Simulation summary

Crystal, Space group, Case, Theory, Remark, Result
Au2P3, C2/m, +3% uniaxial strain along [001], DFT (r2SCAN), -, longest distance from P to its first shell of neighbours 2.354 Å; mean transverse strain -0.969 %
AlB2N2P, Cm, +0.5% biaxial strain in the (001) plane, r2SCAN+D3(BJ), -, longest distance from P to its first shell of neighbours 2.034 Å; strain normal to the (001) plane -0.203 %
NaGe3P3, Pmc21, -2% biaxial strain in the (001) plane, DFT-PBE, -, longest distance from P to its first shell of neighbours 2.409 Å; strain normal to the (001) plane 1.738 %
B5NP4, Cm, -2% uniaxial strain along [010], DFT-PBEsol, -, longest distance from P to its first shell of neighbours 1.998 Å; mean transverse strain 0.243 %
gamma-P₃N₅, -, under 2 GPa pressure, DFT-PBEsol, -, longest distance from P to its first shell of neighbours 1.743 Å; change in volume -1.742 %
ordered NbAs₀.₅P₀.₅, Imm2, -, DFT-PBEsol, -, longest distance from P to its first shell of neighbours 2.548 Å
Al₃P₂As, Imm2, [001] axis strained uniaxially by -0.75%, DFT-PBEsol, -, longest distance from P to its first shell of neighbours 2.377 Å; mean transverse strain 0.257 %
InGa₅PAs₅, Cm, +1.5% (010) biaxial strain, DFT-PBE, -, longest distance from P to its first shell of neighbours 2.589 Å; strain normal to the (010) plane -0.735 %
TiVP₂, Imm2, +1.6% (010) biaxial strain, DFT-PBE, -, longest distance from P to its first shell of neighbours 2.508 Å; strain normal to the (010) plane -1.475 %
LiFeP₂O₇, P2₁, [001] axis strained uniaxially by -1%, DFT-PBE, not the ground state, longest distance from P to its first shell of neighbours 1.624 Å; mean transverse strain 0.366 %
In₅GaAs₂P₄, P1, [010] axis strained uniaxially by -1%, DFT-PBEsol, -, longest distance from P to its first shell of neighbours 2.563 Å; mean transverse strain 0.271 %
ordered Ta₀.₅Nb₀.₅P, Pmm2, -, DFT-PBEsol, -, longest distance from P to its first shell of neighbours 2.526 Å
AlB5N4P2, Cm, at 2 GPa, rev-vdW-DF2, -, longest distance from P to its first shell of neighbours 1.876 Å; change in volume -7.019 %
Ni₂PAsSe₆, Cm, -1.2% (001) biaxial strain, rev-vdW-DF2, -, longest distance from P to its first shell of neighbours 2.464 Å; strain normal to the (001) plane 0.870 %
ordered AlP₀.₇₅As₀.₂₅, Amm2, -, DFT (r2SCAN), -, longest distance from P to its first shell of neighbours 2.393 Å
In₄Ga₂P₃As₃, Cm, [001] axis strained uniaxially by +1%, DFT (r2SCAN), -, longest distance from P to its first shell of neighbours 2.589 Å; mean transverse strain -0.335 %